First-principles data

We ran r²SCAN+rVV10//rev-vdW-DF2 on the reaction SiHBr3* → SiHBr2* + Br* on Si-terminated HfSi(210) (axes b < c < a) (remark: the same calculation in rev-vdW-DF2 missed its lab check; the barrier may be too low, as DFT didn't follow the whole path; it probably has a faster way to split) and found that its transition-state energy relative to the adsorbed reactant is 0.10 eV and its E_TS − E(gas-phase reactant) is -1.96 eV.
We ran RPBE//rev-vdW-DF2 on OC(O)CHCO* dissociation into CHC(O)O* and CO* on Rh(100) and found that its transition-state energy relative to the adsorbed reactant is 0.37 eV.
When the reaction C2H4* → 2 CH2* on Al/Ru-terminated RuAl(110) is calculated with RPBE//rev-vdW-DF2, the transition-state energy relative to the adsorbed reactant is 1.43 eV and the E_TS − E(gas-phase reactant) is 0.80 eV.
We ran rev-vdW-DF2 on the reaction Cu(P(CH3)3)(Cp)* → Cu(cyclo[CCHCHCHCH])(P(CH3)3)* + H* on Al-terminated θ-CuAl2(001) precovered with 16.4 H per nm² (1.83 nm² cell) (remark: this method missed its lab check on clean surfaces' barriers; the surface itself rearranges; the layer rearranges into a higher form than its reference, and a lower one may exist; may include a further rebuilding of the surface) and found that its transition-state energy relative to the adsorbed reactant is 1.57 eV, its E_TS − E(gas-phase reactant) is 0.66 eV and its difference in gas-referenced transition-state energy between the covered and clean surfaces (covered − clean) is 1.38 eV.
When the reaction Mo(cyclo[CCHCHCHCH])(Cp)* → Mo(Cp)* + cyclo[CCHCHCHCH]* on Si-terminated Mo5Si3(110) is calculated with RPBE//rev-vdW-DF2, the transition-state energy relative to the adsorbed reactant is 1.11 eV.
When *CH₃CH → *CH₂CH + *H on Ni₂Al₃(10-11) (Al-terminated) is calculated with rev-vdW-DF2 (remark: this method missed its lab check), the transition-state energy relative to the adsorbed reactant is 1.06 eV.
When the decomposition of surface-bound CH₃CHOH to surface-bound CH₂CHOH and hydrogen adatom on Pt(111) is calculated with rev-vdW-DF2 (remark: this method missed its lab check), the transition-state energy relative to the adsorbed reactant is 0.73 eV.
When CCOH* → CCO* + H* on Al/Cu-terminated η2-CuAl(001) (axes b < c < a) is calculated with RPBE//rev-vdW-DF2, the transition-state energy relative to the adsorbed reactant is 0.78 eV.
When the reaction Ru(hfac)2(CO)2* → Ru(hfac)2(CO)* + CO* on Ru(0001) precovered with 13.2 Al per nm² (1.59 nm² cell, hfac: hexafluoroacetylacetonate) is calculated with rev-vdW-DF2 (remark: this method missed its lab check on clean surfaces' barriers; the surface itself rearranges; an adsorbed state may be short-lived; the search may have missed a lower arrangement of the layer), the transition-state energy relative to the adsorbed reactant is 0.22 eV.
When MoBr₂* dissociation to MoBr* and Br* on Mo/Si-terminated t-MoSi₂(110) is calculated with rev-vdW-DF2 (remark: this method missed its lab check), the transition-state energy relative to the adsorbed reactant is 1.09 eV.
We ran RPBE//rev-vdW-DF2 on the reaction Ir(MeCp)(cod)* → Ir(MeCp)* + cod* on Ir(111) precovered with 0.6 (MeCp) per nm² (1.61 nm² cell, cod: 1,5-cyclooctadiene) (remark: DFT didn't follow the whole path; the reactant is unbound in this method, so this means little) and found that its transition-state energy relative to the adsorbed reactant is 2.53 eV.
We ran optB88-vdW//rev-vdW-DF2 on the reaction SiH3N(CH3)2* → N(CH3)2* + SiH3* on Si-terminated IrSi(011) (axes b < a < c) precovered with 19.1 Ir per nm² (1.57 nm² cell) (remark: the same calculation in rev-vdW-DF2 missed its lab check on clean surfaces' barriers; it may split as it lands; only an estimate, as no saddle converged; a reactant or product has no intact minimum; further bonds break past the saddle) and found that its transition-state energy relative to the adsorbed reactant is 0.29 eV.
When H transfer to the surface (SiH₂Cl₂* → SiHCl₂* + H*) on the Si-terminated Mo₃Si(110) slab with a preadsorbed Br layer of 7.4 atoms nm⁻² (1.35 nm² cell) is calculated with optB88-vdW//rev-vdW-DF2 (remark: the same calculation in rev-vdW-DF2 missed its lab check on clean surfaces' barriers; the saddle has no imaginary mode on a rigid slab; the layer rearranges into a higher form than its reference, and a lower one may exist), the transition-state energy relative to the adsorbed reactant is 1.31 eV and the E_TS − E(gas-phase reactant) is 0.89 eV.
When the reaction AlH2(acac)* → AlH(acac)* + H* on Al-terminated NiAl(100) (acac: acetylacetonate) is calculated with r²SCAN+rVV10//rev-vdW-DF2 (remark: the same calculation in rev-vdW-DF2 missed its lab check; a bond is so stretched that an adsorbate may be little more than its pieces), the transition-state energy relative to the adsorbed reactant is 0.39 eV.
When Si₂Cl₆* → 2 SiCl₃* over the (111) face of C54-structured TiSi₂, Si-terminated and bearing 1.7 C₆H₆ per nm² (1.82 nm² cell) is calculated with r²SCAN+rVV10//rev-vdW-DF2 (remark: the same calculation in rev-vdW-DF2 missed its lab check on clean surfaces' barriers; only an estimate, as no saddle converged), the transition-state energy relative to the adsorbed reactant is 0.75 eV and the E_TS − E(gas-phase reactant) is 0.08 eV.
When the reaction CoCp(CO)2* → Co(cyclo[CCHCHCHCH])(CO)2* + H* on Co/Si-terminated CoSi(100) precovered with 6.4 Cl per nm² (1.56 nm² cell) is calculated with optB88-vdW//rev-vdW-DF2 (remark: the same calculation in rev-vdW-DF2 missed its lab check on clean surfaces' barriers; the surface itself rearranges; the layer rearranges into a higher form than its reference, and a lower one may exist), the transition-state energy relative to the adsorbed reactant is 0.99 eV.
When the elementary step SiBrI₃* → SiI₃* + Br* on the Si-terminated ZrSi₂(021) surface, axes c < a < b is calculated with rev-vdW-DF2 (remark: this method missed its lab check; an adsorbed state has a lower form, perhaps behind a barrier; the surface itself rearranges; only an estimate, as no saddle converged), the transition-state energy relative to the adsorbed reactant is 0.04 eV.
When the decomposition of chemisorbed or physisorbed SiF₂I to surface-bound SiF₂ and I on Co/Si-terminated CoSi₂(110) is calculated with RPBE//rev-vdW-DF2, the transition-state energy relative to the adsorbed reactant is 0.18 eV.
We ran r²SCAN+rVV10//rev-vdW-DF2 on the reaction MoH2(EtCp)2* → MoH2(cyclo[C(CH2CH2)CHCHCHCH])(EtCp)* + H* on Mo(110) precovered with 9.1 O per nm² (1.75 nm² cell) (remark: the same calculation in rev-vdW-DF2 missed its lab check on clean surfaces' barriers; an adsorbate's ring lies on the surface, and has nearly left its metal) and found that its transition-state energy relative to the adsorbed reactant is 0.97 eV.
When the reaction Ni(CH₂CHCH₂)₂* → Ni(CH₂CHCH₂)* + CH₂CHCH₂* on Ni/Si-terminated NiSi(111) precovered with 5.2 CH₃ per nm² (1.16 nm² cell) is calculated with RPBE//rev-vdW-DF2 (remark: the saddle has no imaginary mode on a rigid slab; the surface itself rearranges; the layer rearranges into a higher form than its reference, and a lower one may exist; getting through the layer probably has a higher barrier; the saddle is mainly another motion than the bond's breaking; the reactant is unbound in this method, so this means little), the transition-state energy relative to the adsorbed reactant is 2.08 eV.
When the reaction TiCpCl2* → TiCl2* + (Cp)* on Si/Ti-terminated Ti5Si3(0001) is calculated with optB88-vdW//rev-vdW-DF2 (remark: the same calculation in rev-vdW-DF2 missed its lab check; the program warned about an electronic state; an adsorbate's ring lies on the surface, and has nearly left its metal), the transition-state energy relative to the adsorbed reactant is 0.70 eV.
When the reaction WBr5* → WBr4* + Br* on Si-terminated tetragonal WSi2(112) precovered with 3.2 N(CH3)2 per nm² (1.24 nm² cell) is calculated with r²SCAN+rVV10//rev-vdW-DF2 (remark: the same calculation in rev-vdW-DF2 missed its lab check on clean surfaces' barriers; the barrier may be too high, as the path starts above the reactants' lowest state; the surface itself rearranges; the layer rearranges into a higher form than its reference, and a lower one may exist), the transition-state energy relative to the adsorbed reactant is 0.57 eV, the E_TS − E(gas-phase reactant) is -1.39 eV and the difference in gas-referenced transition-state energy between the covered and clean surfaces (covered − clean) is 2.27 eV.
We ran optB88-vdW//rev-vdW-DF2 on the reaction Hf(MeCp)(NH)* → Hf(MeCp)* + NH* on Hf/N-terminated HfN(100) (remark: the same calculation in rev-vdW-DF2 missed its lab check) and found that its transition-state energy relative to the adsorbed reactant is 2.32 eV.
We ran optB88-vdW//rev-vdW-DF2 on the reaction RhF₆* → RhF₅* + F* on Si-terminated MnP-type RhSi(011) (axes b < a < c) precovered with 7.6 Cl per nm² (1.58 nm² cell) (remark: the same calculation in rev-vdW-DF2 missed its lab check on clean surfaces' barriers; the layer rearranges into a higher form than its reference, and a lower one may exist; an adsorbed state may be short-lived; it may split as it lands) and found that its transition-state energy relative to the adsorbed reactant is 0.22 eV.